Q: What does r2SCAN meta-GGA give for K2H4SnS2O10 in P-1, triclinic?
A: The volume is 12.9 Å³/atom.

Q: What does DFT (PBEsol) give for MnAg3Zn4 in P4/mmm, tetragonal?
A: The near-Fermi-level density of states (DOS, window half-width ≈ 0.2 eV) is 0.335 states/eV per atom, the spin polarization around the Fermi energy is -21.58 %, the largest local spin magnetic moment μ_spin is 2.714 Bohr magnetons, the magnetocrystalline anisotropy energy E_MCA (positive favors an easy axis) is 0.060 meV per atom, the Ku is 0.659 MJ/m³ and the atomic orbital magnetic moment (most magnetic element) is 0.014 Bohr magnetons.

Q: What does TM give for MnN in I4/mmm, tetragonal (-1% biaxial strain parallel to (001))?
A: The computed E_gap is 0.00 eV.

Task: estimate the PET-OMat-S (machine-learned potential) result for velikite (Cu2HgSnS4) (-1% biaxial strain parallel to (001)).
Answer: E_strain 0.908 meV per atom and mean in-plane stress σ∥ (positive = tensile) -0.689 GPa

Task: estimate the PET-OMat-S (machine-learned potential) result for Mn6WFe in Amm2, orthorhombic.
Answer: volume 11.8 Å³/atom

Task: estimate the DFT (PBEsol) result for GaAl2BP4 in Imm2.
Answer: formation enthalpy -0.01 eV/atom

Task: estimate the r²SCAN+D3(BJ) result for ZrSnPtSe3Te3 in Cm (+2.4% biaxial strain in the (100) plane).
Answer: near-Fermi-level density of states (DOS, window half-width ≈ 0.4 eV) 0.203 states/eV per atom, E_strain 10.37 meV per atom and mean in-plane stress σ∥ (positive = tensile) 2.547 GPa

Task: estimate the DFT (PBEsol) result for InCuO in Cmme, orthorhombic (2.5 GPa).
Answer: near-Fermi-level density of states (DOS, window half-width ≈ 0.2 eV) 0.116 states/eV per atom

Task: estimate the DFT-LDA result for ZnMoF6 in P4/mmm, tetragonal (P4/mmm chemical order, 33% hetero-pairs).
Answer: net magnetization 0.20 μ_B/atom

Q: What does rMS-RPBEl give for Cd2Pb4Se3S3 in P1, triclinic (remark: doubtful)?
A: The hole effective mass (harmonic mean over directions) is 0.333 m0.

Task: estimate the HSE06 hybrid DFT result for MgMnCuPt in F-43m, cubic (remark: not the ground state).
Answer: net magnetization 1.15 μ_B/atom

Task: estimate the r²SCAN+rVV10 result for Sr2Pd2TeSeO12 in C2, monoclinic.
Answer: hole effective mass (harmonic mean over directions) 3.353 m0

Q: What does HSE06 hybrid DFT give for La2S2HF in Pmma, orthorhombic?
A: The computed E_gap is 3.07 eV.

Q: What does SCAN give for AuZn2Ge in P4/mmm, tetragonal?
A: The formation enthalpy is 0.00 eV/atom.

Q: What does r2SCAN meta-GGA give for Nb12As3P in Fm-3?
A: The volume is 16.6 Å³/atom.

Q: What does DFT (PBEsol) give for Ti6Ga2O in Fm-3m, cubic?
A: The volume is 14.4 Å³/atom.